First-principles data

compound	symmetry	case	theory	remark	E_form [eV/atom]
monoclinic Nb2WS4Se2	Cm	2D slab, 1 layer	rVV10	-	-0.84
rhombohedral Sn3Ge4C	R3m	-	revTPSS	-	0.33
tetragonal MgCdSc3Ag	I4/mmm	-	AM05	doubtful: it includes the strain energy of another functional's geometry	-0.21
orthorhombic In2AlAs3	Imm2	-	PBEsol	-	-0.27